r2SCAN run on Cu [Fm-3m], (311) surface, 10.7 Å film finished: average DOS within approximately ±0.2 eV of the Fermi level = 0.279 states/eV per atom